Calculated properties

At the PBEsol level, Mg$_2$TlY$_3$ (P-3m1) shows a C$_{33}$ of 115.8 GPa, a C$_{44}$ of 24.45 GPa, a Voigt-Reuss-Hill Poisson ratio ν$_{VRH}$ of 0.269, a longitudinal sound speed in the polycrystalline material of 4.025 km/s, a transverse acoustic velocity v$_T$ in polycrystalline form of 2.262 km/s and a Debye temperature (elastic) of 252.4 K.